PET-OMat-S (machine-learned potential) run on OsMnSi2 (P2_1) finished: shear modulus (VRH average) = 101.3 GPa, E_VRH = 257.3 GPa, Poisson's ratio (Hill) = 0.269, polycrystalline longitudinal sound velocity = 5.701 km/s, S-wave velocity of the polycrystalline material = 3.204 km/s, Debye temperature (elastic) = 455.3 K
PET-MAD-S 1.6 (machine-learned potential) run on Y4HfN5 (I4/m) finished: shear modulus (VRH average) = 133.1 GPa, E_VRH = 314.9 GPa, second-order elastic constant C11 = 347.0 GPa, second-order elastic constant C12 = 76.94 GPa, second-order elastic constant C13 = 73.55 GPa, second-order elastic constant C33 = 349.1 GPa
PET-OMat-S (machine-learned potential) run on BaTeWO6 (P3) finished: shear modulus (VRH average) = 24.57 GPa, E_VRH = 63.46 GPa, second-order elastic constant C11 = 114.5 GPa, second-order elastic constant C12 = 63.58 GPa, second-order elastic constant C13 = 27.10 GPa, second-order elastic constant C33 = 50.76 GPa
PET-OMat-S (machine-learned potential) run on Pb2CaCs2Te4 (C2/m) finished: shear modulus (VRH average) = 7.21 GPa, E_VRH = 18.50 GPa, Poisson's ratio (Hill) = 0.284, polycrystalline longitudinal sound velocity = 2.129 km/s, S-wave velocity of the polycrystalline material = 1.170 km/s, Debye temperature (elastic) = 110.7 K
MACE-MPA-0 (machine-learned potential) run on Zn4Au5Hf (P4/mmm) finished: shear modulus (VRH average) = 25.87 GPa, E_VRH = 72.35 GPa, second-order elastic constant C11 = 130.7 GPa, second-order elastic constant C12 = 114.2 GPa, second-order elastic constant C13 = 110.2 GPa, second-order elastic constant C33 = 136.5 GPa
MACE-MPA-0 (machine-learned potential) run on Y4AsP2Sb (Imma), Imma ordering, 62% unlike pairs finished: shear modulus (VRH average) = 51.28 GPa, E_VRH = 125.5 GPa, highest phonon frequency at q = 0 for the cell used in the calculation = 260.3 cm^-1, energy per atom referenced to the Cmmm atomic arrangement = 21.16 meV atom⁻¹, Poisson's ratio (Hill) = 0.224, polycrystalline longitudinal sound velocity = 5.339 km/s
PET-OMat-S (machine-learned potential) run on Ni7PdPtFe3 (Fmmm), Fmmm ordering, 100% unlike pairs finished: shear modulus (VRH average) = 89.95 GPa, E_VRH = 226.4 GPa, highest phonon frequency at q = 0 for the cell used in the calculation = 278.9 cm^-1, energy per atom referenced to the Pmm2 atomic arrangement = -2.319 meV atom⁻¹, Poisson's ratio (Hill) = 0.259, polycrystalline longitudinal sound velocity = 5.197 km/s
PET-OMat-S (machine-learned potential) run on calcium acetylide-II finished: shear modulus (VRH average) = 16.64 GPa, E_VRH = 44.99 GPa, Poisson's ratio (Hill) = 0.352, polycrystalline longitudinal sound velocity = 5.767 km/s, S-wave velocity of the polycrystalline material = 2.759 km/s, Debye temperature (elastic) = 364.9 K